First-principles data

- W2Ru6AlGa3 (I4mm): PET-MAD-S 1.6 (machine-learned potential) bulk modulus 210 GPa
- Cs$_3$Ag$_2$Cl (P4/mmm, #123): SevenNet-l3i5 (machine-learned potential) bulk modulus 11 GPa
- LiHfRhGe (F$\bar{4}$3m, #216): PET-MAD-S 1.6 (machine-learned potential) bulk modulus 139 GPa
- YAlO$_2$S (P4mm, #99): MACE-MPA-0 (machine-learned potential) bulk modulus 125 GPa